Computed values

m-hafnium oxide, Sn–Cu complex (Sn$_{Hf}$–Cu$_{i}$), charge +2, spin 1/2, about C1 symmetry, nucleus: O with 1 Cu at 1.93 Å, 2 Hf at 2.14 to 2.22 Å and 1 Sn at 2.15 Å, 1.93 Å from the atom with the most spin by r²SCAN on HSE06 geometries -> quadrupole coupling eQVzz/h of ¹⁷O 3.71 MHz, net spin on the atom (in its Voronoi cell) 0.099 electrons